Simulation summary

monoclinic Sn2Ge3Si7 (Pm), neutral missing Ge atom (site 3 of 3), 24-atom cell, from the pure elements by GGA-PBEsol (remark: doubtful) => energy of formation 2.1 eV
Ti3Ta3C4Si2 (P-3m1), neutral N interstitial, 48-atom cell, from the pure elements by GGA-PBEsol => energy of formation -1.2 eV
triclinic Sn3CdPb2S6 (P-1), neutral Sn self-interstitial, 36-atom cell, from the pure elements by N12 (remark: doubtful: it includes the strain energy of another functional's geometry) => energy of formation 2.5 eV
tetragonal Zn2Pt9Nb (P4/mmm), neutral missing Pt atom (site 3 of 4), 24-atom cell, from the pure elements by r2SCAN meta-GGA => energy of formation 1.7 eV
cubic AuIrV6 (Pm-3), neutral Ir-on-Au antisite, 32-atom cell, from the pure elements by optB88-vdW (remark: doubtful: it includes the strain energy of another functional's geometry) => energy of formation -1.9 eV
monoclinic Ag4AuPd (C2/m), neutral Au-on-Pd antisite, 36-atom cell, from the pure elements by r2SCAN meta-GGA => energy of formation 0.2 eV
tetragonal CoScBN (P4/nmm), neutral O interstitial, 32-atom cell, from the pure elements by GGA-PBEsol => energy of formation 1.1 eV
GaBAs2 (I-42d), neutral Ga interstitial, 64-atom cell, from the pure elements by vdW-DF2 (remark: doubtful: it includes the strain energy of another functional's geometry) => energy of formation 6.0 eV
monoclinic V2MgCl6 (C2/m), neutral missing Cl atom (next to 2 Mg and 1 V), 27-atom cell, from the pure elements by r2SCAN+D3(BJ) (remark: not the ground state) => energy of formation 4.7 eV
tetragonal InHg2AgSe4 (I-42m), neutral H interstitial, 32-atom cell, from the pure elements by HSE06 hybrid DFT (remark: doubtful: it includes the strain energy of another functional's geometry) => energy of formation 1.5 eV
NaAgIn2Te4 (I-4), neutral Na vacancy, 32-atom cell, from the pure elements by DFT-LDA (remark: doubtful: it includes the strain energy of another functional's geometry) => energy of formation 2.5 eV
orthorhombic BiFeO4 (Cmmm), neutral missing Bi atom, 24-atom cell, from the pure elements by GGA-PBEsol (remark: doubtful) => energy of formation 4.9 eV
monoclinic BaGe3Se4 (Pm), neutral missing Se atom (site 2 of 4), 32-atom cell, from the pure elements by GGA-PBEsol => energy of formation 2.2 eV
tetragonal InPd2SrSi (P4/nmm), neutral missing Sr atom, 30-atom cell, from the pure elements by rev-vdW-DF2 (remark: doubtful: it includes the strain energy of another functional's geometry) => energy of formation 3.3 eV
Hf2TiNbSi8 (Pm), neutral Si vacancy (site 4 of 8), 24-atom cell, from the pure elements by r2SCAN meta-GGA => energy of formation 1.1 eV
rhombohedral Sr3Bi2 (tristrontium dibismuthide) (R-3c), neutral Xe interstitial, 30-atom cell, Bi-rich by GGA-PBEsol => energy of formation 1.2 eV